Ta3V [P2/m], -0.8% biaxial strain in the (001) plane
functional: PBEsol
theoretical energy gap: 0.00 eV

Hf₂VN₃ [C2/m]
functional: PBEsol
density: 11.96 g/cm^3
average distance from each atom to its closest neighbor: 2.165 Å